Q: What does HSE06 give for N on O's site next to Y on Zr's site in monoclinic ZrO2 (P21/c) (charge +3, spin 1/2, on the O site with 3 Zr at a mean 2.09 Å, about C1 symmetry, nucleus: Zr with 6 O at 2.07 to 2.20 Å and 1 N at 2.42 Å, 2.42 Å from the atom with the most spin) (remark: the isotropic part is numerically unsure by about 3 MHz; the isotropic part lacks core polarization)?
A: The ⁹¹Zr hyperfine interaction tensor eigenvalue closest to zero is 6.07 MHz, the zirconium-91 principal hyperfine coupling (intermediate in magnitude) is 6.53 MHz and the zirconium-91 principal hyperfine coupling (largest in magnitude) is 8.35 MHz.